Computed values

- SnSi2As4 [P-42m], neutral As vacancy, 28-atom cell, from the pure elements: LDA (remark: doubtful: it includes the strain energy of another functional's geometry) defect formation enthalpy ΔH_f 1.66 eV
- orthorhombic K3Ag5F8 [Amm2]: PET-MAD-S 1.6 (machine-learned potential) V/N 15.9 Å^3/atom
- orthorhombic Ca4SbTe2Br [Cccm]: PET-MAD-S 1.6+D3(BJ) (machine-learned potential) V/N 31.1 Å^3/atom
- rhombohedral In5AlAs6 [R3]: PBEsol heat of formation -0.23 eV atom⁻¹